Calculated properties

Crystal; Space group; Case; Functional; Remark; Result
trigonal BaGa2Au3 intermetallic; P-3m1, #164; -; AM05; -; density of states N(E) averaged over approximately E_F ± 0.4 eV 0.415 states/eV per atom
rock salt zirconium nitride; Fm-3m, #225; -; optB88-vdW; -; density of states N(E) averaged over approximately E_F ± 0.4 eV 0.306 states/eV per atom
cubic Co4Al3Fe intermetallic; Im-3m, #229; -; r2SCAN; -; "density of states N(E) averaged over approximately E_F ± 0.4 eV 0.369 states/eV per atom; DOS spin polarization near E_F 42.78 %; highest spin magnetic moment among all atomic sites 2.853 μB"
trigonal hafnium zirconium titanium nitride Hf2Zr3TiN6; P3m1, #156; oxygen replacing nitrogen (ON) (site 6 of 6), doped with 16.7% oxygen; optB86b-vdW; -; density of states N(E) averaged over approximately E_F ± 0.4 eV 0.352 states/eV per atom
orthorhombic barium titanium niobium oxide Ba2TiNbO6; Cmmm, #65; nitrogen replacing oxygen (NO) (next to 2 Ti), 1 of 18 replaced; r²SCAN+D3(BJ); -; density of states N(E) averaged over approximately E_F ± 0.4 eV 0.191 states/eV per atom
orthorhombic tungsten vanadium sulfide W3VS8; Pmm2, #25; neutral vanadium antisite on the tungsten site (site 2 of 3), supercell of 24 atoms; r2SCAN; doubtful; density of states N(E) averaged over approximately E_F ± 0.4 eV 0.335 states/eV per atom
monoclinic S5Sn2Te3Ti2; Pm, #6; chlorine replacing sulfur (ClS) (site 4 of 5), doped with 20% chlorine; PBE+D3(BJ); -; density of states N(E) averaged over approximately E_F ± 0.4 eV 0.355 states/eV per atom
orthorhombic iridium molybdenum oxide IrMoO5; Amm2, #38; +1.2% biaxial strain in the (001) plane, indexed on the ordered cell; LAK; -; density of states N(E) averaged over approximately E_F ± 0.4 eV 0.282 states/eV per atom
BaCaAl8; Cmmm; -; PBE; -; density of states N(E) averaged over approximately E_F ± 0.4 eV 0.296 states/eV per atom
NiAs-type chromium monotelluride(11-20) surface; -; d_slab = 10.1 Å; PBEsol; -; "density of states N(E) averaged over approximately E_F ± 0.4 eV 0.638 states/eV per atom; DOS spin polarization near E_F 30.54 %; highest spin magnetic moment among all atomic sites 3.292 μB"
rhombohedral CGeSiSn; R3m, #160; bismuth replacing tin (BiSn), 1 of 7 replaced; PBE+D3(BJ); doubtful; density of states N(E) averaged over approximately E_F ± 0.4 eV 0.136 states/eV per atom
tetragonal AsBaFe2P; I4mm, #107; cesium replacing barium (CsBa), 1 of 5 replaced; vdW-DF-cx; -; density of states N(E) averaged over approximately E_F ± 0.4 eV 0.786 states/eV per atom
orthorhombic iridium palladium silicide IrPdSi2; Pmn21, #31; -; WC; -; density of states N(E) averaged over approximately E_F ± 0.4 eV 0.191 states/eV per atom
B2 AlRh; -; molybdenum replacing aluminum (MoAl), doped with 25% molybdenum; PBE; -; "density of states N(E) averaged over approximately E_F ± 0.4 eV 0.835 states/eV per atom; DOS spin polarization near E_F 34.56 %; net spin magnetic moment per cell 1.999 μB; highest spin magnetic moment among all atomic sites 1.005 μB"
orthorhombic MoRu7 intermetallic; Cmm2, #35; lead replacing molybdenum (PbMo), 1 of 4 replaced; PBEsol; -; density of states N(E) averaged over approximately E_F ± 0.4 eV 0.814 states/eV per atom
hexagonal tantalum molybdenum sulfide TaMoS4; P-6m2, #187; tellurium replacing sulfur (TeS) (next to 3 Ta), 1 of 16 replaced; r2SCAN; -; density of states N(E) averaged over approximately E_F ± 0.4 eV 0.294 states/eV per atom